Formula & Symmetry & Case & Method & Remark & Result \\
\hline
acetylacetone (enol) adsorbed on bare cubic TaN(100), distorted & - & coverage 0.65 per nm², reacted: split into C5H7O (on Ta) and OH (on Ta), 1 C-O bond opened & rev-vdW-DF2 & the same calculation in r2SCAN+rVV10 missed its lab check; the thin slab distorts; the surface is metastable, as it has a lower form; other products may be lower & reactive adsorption energy from the gas (negative if exothermic) -3.55 eV \\
gas-phase reaction BCl3 → BCl2 + Cl & - & - & a collision-limit estimate on CCSD(T)//PBE0-D3(BJ) & not checked against measurements & log10 of an upper bound on the high-pressure rate constant in s⁻¹ (200 °C) -36.4; log10 of an upper bound on the high-pressure rate constant in s⁻¹ (300 °C) -27.0; log10 of an upper bound on the high-pressure rate constant in s⁻¹ (400 °C) -20.4 \\
hydroxylated HfO2 (monoclinic) (-111), 2.3 terminal + 2.3 bridging OH/nm^2 & - & reaction O-HfI3* + H2O → O-HfI2(OH)* + HI (co-reactant's ligand exchange; following O-H* + HfI4 → O-HfI3* + HI; the grafted Hf is bonded to two O and one OH of the surface), cell cross-section 1.31 nm² parallel to the surface & rev-vdW-DF2//r2SCAN+rVV10 & not checked against measurements & adsorption energy before reaction (negative if bound) -1.56 eV; reaction energy (from the separated reactants to the separated products) 0.13 eV; reaction energy (from the separated reactants to the separated products, at the best site found) 0.02 eV; reaction energy (from the separated reactants to the adsorbed products, before desorption) -0.33 eV; desorption energy of the gaseous product 0.46 eV \\
gas-phase reaction SnH3(CF3) → SnH3 + CF3 & - & - & PBE0-D3(BJ) & - & Sn-C distance to the leaving ligand in the reactant 2.206 Å; total Wiberg-Mayer bond order to the leaving ligand 0.81; relaxed force constant of the bond that breaks 192 N/m; Bader charge on the leaving ligand in the reactant -0.48 e; electronic dissociation energy to unrelaxed fragments 291 kJ/mol \\
bare Si(001)-2×1 capped with three atomic layers of Ge & - & reaction SiH2Cl2(g) → SiHCl2* + H* (dissociative adsorption) at the two atoms of one dimer (bare Ge and bare Ge), cell cross-section 2.36 nm² parallel to the surface & RPBE//r2SCAN+rVV10 & r2SCAN+rVV10 missed its lab check on barriers & activation barrier (from the adsorbed state) 0.73 eV; transition-state energy (relative to the separated reactants) 0.89 eV; reverse barrier 1.65 eV; overall barrier (largest rise from any state to a later one) 0.89 eV \\
low quartz (silicon(IV) oxide) & - & Pt_Si, net spin moment: 1 μB for charge -1, 0 μB for charge -2, metastable defect configuration for charge -2 & HSE06 hybrid DFT & such values missed their lab check & emission width at 0 K (electron capture at charge -1) 0.58 eV \\
Mg-doped polar orthorhombic ZrO2 (Pca2₁) with Mg on 3.12% of cation sites and charge-compensating vacancies on 1.56% of O sites & - & uniform cation-plane-crossing switching path through Pbcm (oxygen crosses), (111) film, ε_biax = 0%, one quasirandom Zr31MgO63 cell & r2SCAN+rVV10 & not checked against measurements & switching barrier 127.7 meV per formula unit; energy of the reversed state relative to the start, with the dopants left in place 0.0 meV per formula unit; spontaneous polarization (half the charge switched along c) 65.6 μC/cm²; spontaneous polarization (normal to the film) 38.3 μC/cm² \\
zinc-blende-type Ga0.75Sc0.25N alloyed with La at a cation fraction of 2.08% & - & relaxed lattice parameters and positions (zero stress), one Ga35Sc12LaN48 SQS, no configurational averaging & HSE06 on r2SCAN+rVV10 geometries & this method missed its lab check & theoretical band gap (counting any defect levels) 3.25 eV \\
reaction TiCpCl3* + SiH3* → TiCpCl2* + SiH3Cl* on Si-terminated C54-TiSi2(111) & - & - & r2SCAN+rVV10//rev-vdW-DF2 & the same calculation in rev-vdW-DF2 missed its lab check; only an estimate, as no saddle converged & activation barrier from the separately adsorbed reactants 0.45 eV \\
gaseous CuFCl & - & name: chlorofluorocopper & r2SCAN-D4//ωB97X-D3(BJ) & an electronic state is unsure & vertical ionization energy 11.28 eV \\
germanium & Fd-3m, No. 227 & sheared along [-1-12] on (111), cell otherwise free to relax & r2SCAN meta-GGA & past the first instability in r2SCAN & true shear stress (at 24.5% shear strain) 9.67 GPa; true shear stress (at 26.2% shear strain) 9.50 GPa; true shear stress (at 28% shear strain) 9.15 GPa \\
a Si dangling bond (backed by three O) near the interface of SiO2 on Si(001) & - & 3.1 Å into the amorphous SiO2 from interface 1 & HSE06 hybrid DFT & one site in one model & net spin moment (charge state -1) 0.00 μB; length of the Si atom's shortest bond, to O (charge state -1) 1.705 Å; intrinsic atomic orbital (IAO) charge of the Si atom (charge state -1) 0.84 e \\
reaction Ru(Me-amd)* + O* → Ru* + CH3NC(CH3)(O)NCH3* on Ru(0001) & - & Me-amd: N,N'-dimethylacetamidinate & r2SCAN+rVV10//rev-vdW-DF2 & the same calculation in rev-vdW-DF2 missed its lab check; the saddle is only one stage's, and another may be higher; DFT didn't follow the whole path & activation barrier from the separately adsorbed reactants 2.61 eV \\
gaseous HfCl4(OH2)⁺ & - & doublet, cation of: aquatetrachlorohafnium & ωB97X-D3(BJ) & - & Hirshfeld charge on the Hf atom 0.70 e; least positive Hirshfeld charge on one Cl atom -0.10 e; most positive Hirshfeld charge on one Cl atom 0.09 e; Hirshfeld charge on the aqua ligand 0.35 e; Hirshfeld spin population on the Hf atom 0.01; lowest Hirshfeld spin population on one Cl atom 0.00 \\
Hf(OH)2⁺ + OH + 2e⁻ channel in electron ionization of gas-phase Hf(OH)3 & - & - & B2GP-PLYP-D3(BJ)//ωB97X-D3(BJ) & not checked against measurements & thermochemical threshold energy at 0 K 12.00 eV \\
amorphous indium gallium oxide with an atomic In:Ga ratio of 1:2 & - & Ga atom (neighbours O at 1.84, 1.85 and 1.87 Å; H at 1.56 Å; nearest metal Ga at 2.96 Å; 1.56 Å from the defect) at an O vacancy holding two H (charge 0; as two H on metals; the missing O was bonded to 4 Ga; nearest metals Ga at 1.6 Å, Ga at 2.1 Å, Ga at 2.3 Å, Ga at 2.3 Å and Ga at 3.2 Å) & r2SCAN meta-GGA & not checked against measurements; a learned potential made the glass; with the core hole its sign may differ & initial-state Ga 1s binding-energy shift (relative to its element's mean in the defect-free film) -0.01 eV; initial-state Ga 1s binding-energy shift (relative to the same atom without the defect) -0.17 eV \\